Simulation summary

compound  space group  functional  result
MnPaSe3  Cmcm, no. 63  r2SCAN shifted to the HSE06 gap  RI (long-wavelength limit) 3.54; electronic dielectric constant 12.6; RI at 589 nm 3.20; zero-frequency electronic birefringence Δn(0) 0.976; refractive-index anisotropy at 589 nm 1.316; absorption threshold for vertical transitions at α = 1 μm⁻¹ 1.25 eV
ZnVAs2O7  P21/c  r2SCAN+U shifted to the HSE06 gap  RI (long-wavelength limit) 1.93; electronic dielectric constant 3.73; RI at 589 nm 1.98; zero-frequency electronic birefringence Δn(0) 0.086; refractive-index anisotropy at 589 nm 0.099; Abbe coefficient 28
C13H9BCl3N  P-1  r2SCAN+rVV10 shifted to the HSE06 gap  RI (long-wavelength limit) 1.96; electronic dielectric constant 3.82; RI at 589 nm 2.11; zero-frequency electronic birefringence Δn(0) 0.630; refractive-index anisotropy at 589 nm 0.836; absorption threshold for vertical transitions at α = 1 μm⁻¹ 2.63 eV
PbHBrF2  P21/m, no. 11  r2SCAN shifted to the HSE06 gap  RI (long-wavelength limit) 2.01; electronic dielectric constant 4.04; RI at 589 nm 2.07; zero-frequency electronic birefringence Δn(0) 0.191; refractive-index anisotropy at 589 nm 0.224; Abbe coefficient 22